First-principles data

The (10-10) surface of Sc4Pd2AgIn in R-3m (4.1 Å film) was studied in r²SCAN+rVV10, where its computed electronic band gap equals 0.0 eV. a (101)-oriented CsSrBi surface in P4/nmm, No. 129 (9.6 Å thick) was studied in DFT (LDA), where its computed direct band gap equals 0.672 eV. a (100)-oriented Ca₄BiTe₂I surface in I4/mmm, No. 139 (15.8 Å thick) was studied in vdW-DF2, where its ionization energy equals 4.3 eV. The (110) surface of Pt2Pd2Sn in C2/m (10.2 Å film) was studied in DFT-r2SCAN, where its surface energy σ equals 1.7 J m-2. Within DFT-PBEsol, F substituting for N in Ti2AlN in P63/mmc (1 in 8) is found to have a DOS within ~0.4 eV of E_F of 0.465 states/eV per atom. Within rev-vdW-DF2, a neutral vacant Pt site (site 1 of 5) in ordered PtSe₁.₆Te₀.₄ in P3m1, No. 156 (45-atom supercell, elemental reference states) (remark: doubtful: it includes the strain energy of another functional's geometry) is found to have a ΔE_f of 2.4 eV. Within BLYP, Mn₃Pt₁₂Ga in P4/mmm, No. 123 is found to have a DOS within ~0.4 eV of E_F of 0.748 states/eV per atom, a spin polarization near E_F of 27.49 % and a maximum atom-resolved spin moment of 3.628 μB. A neutral vacant Ga site (site 2 of 3) in InGa₅P₄As₂ in C222, No. 21 (24-atom supercell, elemental reference states) was studied in DFT (LDA) (remark: doubtful: it includes the strain energy of another functional's geometry), where its ΔE_f equals 3.8 eV. Within r²SCAN+rVV10, Ca₃RuFe₂O₉ in P3̄m1, No. 164 is found to have a mean atomic volume of 11 Å³/atom. a (100)-oriented TlCuBiCl₆ surface in C2, No. 5 (3.5 Å thick) was studied in DFT-HSE06, where its electron affinity (EA) equals 5.0 eV. Within GFN1-xTB (tight binding), CuAgZnBr4 in P222 (remark: doubtful: it relaxed to a cell whose proportions differ from the given one's by over 8%) is found to have an electron band mass of 0.63 mₑ. Within DFT-r2SCAN, GaSiO3 in P-31m is found to have a computed direct band gap of 4.530 eV. Within DFT-HSE06, Co₄P₄Te₃Se in Pc, No. 7 is found to have an average distance from Se to its 4 nearest neighbors of 2.472 Å and an average distance from Te to its 4 nearest neighbors of 2.511 Å. Within DFT-HSE06, FePt₂Ni in I4̄m2, No. 119 (remark: doubtful: it includes the strain energy of another functional's geometry) is found to have a formation energy per atom of -0.4 eV/atom. a (010)-oriented ordered Hf₀.₅Ti₀.₅Ni surface in P2₁/m, No. 11 (5.9 Å thick) was studied in DFT-PBEsol, where its workfunction equals 4.1 eV. Within DFT-r2SCAN, the (100) surface of BaRuP in P4/nmm (8.1 Å film) is found to have a computed electronic band gap of 0.0 eV. Within mBEEF, a neutral F interstitial in Bi3SbSe3Te3 in Cm (30-atom cell) (remark: doubtful: the moment doesn't fit the electron count, so bands are partly filled on this k-mesh) is found to have a net spin magnetic moment per cell of 0.557 μB and a maximum atom-resolved spin moment of 0.065 μB. A (100)-oriented slab of SrAu₄ZnIn (ca. 7 Å thick, outermost gold exchanged for platinum) was studied in DFT-HSE06, where its workfunction equals 3.8 eV. The (100) surface of Pt4Cu3Sn in I4/mmm (10.0 Å film) was studied in DFT-HSE06 (remark: doubtful: it includes the strain energy of another functional's geometry), where its surface energy σ equals 1.7 J m-2. Within DFT-PBEsol, Cu at the Mg position (site 1 of 3) in Mg₃Ga₂SnO₈ in Cm, No. 8 (1 of 6 replaced) is found to have a substitution energy E_sub of 5.1 eV. Cr at the Pd position in CdI2-type PdTe₂ (1 of 9 replaced) was studied in DFT-r2SCAN, where its a-axis lattice constant equals 4.061 Å, its length of lattice vector c equals 5.317 Å, its mean distance between the dopant and its 6 nearest neighbours equals 2.729 Å and its ΔV_atom/V_atom equals 1.256 %. Co₆NiAgCu₄ in Cm, No. 8 was studied in BLYP, where its DOS within ~0.4 eV of E_F equals 1.092 states/eV per atom, its spin polarization near E_F equals -71.19 % and its maximum atom-resolved spin moment equals 1.669 μB. ordered Ta₀.₅Nb₀.₅C in I4₁/amd, No. 141 was studied in DFT-r2SCAN, where its mean atomic volume equals 11 Å³/atom. Within DFT-PBEsol, the (100) surface of PuMn2Si2 in I4/mmm (5.7 Å film) (remark: doubtful) is found to have a computed electronic band gap of 0.0 eV.